* Ni3Mg5Li2O10 (space group #12): r²SCAN ρ 4.42 g/cm^3, energy of cohesion 4.90 eV per atom, DOS at the Fermi level 0.07 per eV per atom
* HoGaAl (space group P-6m2): r²SCAN formation energy per atom -0.64 eV per atom
* PdK2P2 (space group #63): HSE theoretical E_g 1.78 eV
* HBO2 (space group #31): HSE theoretical E_g 7.17 eV
* MgLi4N2 (space group #160): r²SCAN magnetic moment per atom 0.00 Bohr magnetons per atom
* GaMnSb2O6 (space group #2): r2SCAN+rVV10 bulk elastic modulus 42 GPa
* Li3B3N4 (space group #57): r2SCANh theoretical minimum vertical gap between the valence and conduction bands 3.64 eV, ρ 2.16 g/cm^3
* PdF2 (space group I41/amd): PBE0 magnetic moment per atom 0.00 Bohr magnetons per atom